Calculated properties

| compound | symmetry | system | method | remark | result |
|---|---|---|---|---|---|
| an extra Ag atom in amorphous Zn2SiO4 | - | charge +1, Fermi level at mid-gap, mean over cells' lowest sites | HSE06 on r2SCAN geometries | not checked against measurements; a learned potential made the glass; the glass settled further in some cells | E_sol (ref. free Ag atom) -2.16 eV |
| ZrSiO₄ with an amorphous structure | - | one Ar atom, at one cell's lowest site, centred 2.8 Å from the nearest atom of the undisturbed glass, closest contact Ar to O 2.91 Å | r2SCAN+rVV10 | not checked against measurements; a learned potential made the glass | incorporation energy E_inc (free-gas reference, negative means bound) -0.12 eV; zero-point vibrational energy (ZPVE) correction to the solution energy 0.02 eV |
| Nb atom inserted into amorphous Ir₄₅Ta₅₅ | - | relaxed from the largest voids, mean over sites | PBEsol on r2SCAN geometries | not checked against measurements; a learned potential made the glass | solution energy relative to bulk Nb 0.20 eV; E_sol at the saddle point of the easiest hop, referenced to bulk Nb 2.15 eV |
| HfAl₂O₅ with an amorphous structure | - | one N2 molecule, at one cell's lowest site, centred 0.73 Å from the nearest atom of the undisturbed glass, closest contact N to Hf 2.30 Å | r2SCAN on r2SCAN+rVV10 geometries | not checked against measurements; a learned potential made the glass; bonds of the glass change; for the intact gas, which may also react with the glass; counted from a lower form of the glass | incorporation energy E_inc (free-gas reference, negative means bound) 2.13 eV |
| interstitial Mn atom in organosilicate glass (SiCOH) with a single methyl group per Si | - | charge +2, Fermi level at mid-gap, mean over cells' lowest sites | DD-PBE0 on r2SCAN geometries | not checked against measurements; the glass is a bond-switching model | E_sol (ref. free Mn atom) -0.95 eV |
| Ni₂Si | Pnma | Al replacing Si (Al_{Si}), rich limits set by the pure elements or spontaneous vacancies, ignoring other compounds | RPBE on r2SCAN geometries | not checked against measurements | solution energy of Al under Ni-rich conditions, relative to bulk Al -1.61 eV; solution energy of Al under Si-rich conditions, relative to bulk Al -0.07 eV |
| AlSc | Pm3̄m | Sn replacing Al (Sn_{Al}), rich limits set by the pure elements or spontaneous vacancies, ignoring other compounds | optB86b-vdW on r2SCAN geometries | not checked against measurements | solution energy of Sn under Sc-rich conditions, relative to bulk Sn -0.85 eV; solution energy of Sn under Al-rich conditions, relative to bulk Sn 0.10 eV |
| Ge atom inserted into amorphous Ta₃N₅ | - | charge +4, Fermi level at mid-gap, mean over cells' lowest sites | DD-PBE0 on r2SCAN geometries | not checked against measurements; a learned potential made the glass | E_sol (ref. free Ge atom) -5.25 eV |